Computed values

| compound | space group | theory | result |
|---|---|---|---|
| C3 Ge1 Nb6 | P2_1/m, No. 11 | DFT (r2SCAN) | mass per unit volume 7.76 g/cm^3; formation energy with respect to competing phases 130 meV per atom; cohesive energy 7.04 eV per atom; density of states at the Fermi level 0.44 per eV per atom |
| Al1 Bi3 S6 | Cmc2_1, No. 36 | AMSET without the carriers' screening of phonons (r²SCAN's bands fitted to HSE06's, with spin-orbit coupling) | ratio of POP to total scattering rate for holes in the pristine crystal at T = 600 K 96 %; thermoelectric power factor (PF) anisotropy ratio, best/worst axis, with hole doping optimized for the best axis (AMSET, T = 600 K) 3.0; maximum p-type power factor along the best axis at 600 K from AMSET 12.0 μW/(cm K²); AMSET-predicted p-type electrical conductivity at a carrier density of 10¹⁹ cm⁻³ and T = 600 K 4 S/cm; AMSET carrier mobility at a p-type doping level of 10¹⁹ cm⁻³ and T = 600 K 2 cm² V⁻¹ s⁻¹ |
| Bi1 Sn4 Te3 | I4/mmm, No. 139 | r²SCAN+rVV10 | magnetic moment per atom 0.0 μB/atom |
| Rh2 Se3 | Pbcn, No. 60 | r²SCAN+rVV10 | E_f -0.5 eV per atom |